DFT results

When the O interstitial near the amorphous HfO2/monolayer WS2 interface (0.3 Å into the monolayer WS2 from interface 1, bonded to 3 Hf at charge +1, bonded to 3 Hf at charge -2) is calculated with HSE06+D3(BJ) (remark: one site in one model; one charge is only metastable; the glass itself may hold the carrier; includes a wider rearrangement of the stack; the defect moves or rebonds away from this site; not converged with the cell's size; its depth differs with its charge; this method missed its lab check), the Fermi level at the +1/0 charge-state crossover, relative to the monolayer WS2 VBM is -0.96 eV, the E_CBM(monolayer WS2) − ε(+1/0) is 3.03 eV, the ε(+1/0) − E_VBM, a-HfO2 is 0.31 eV and the conduction band minimum of amorphous HfO2 minus the (+1/0) charge transition level is 5.25 eV.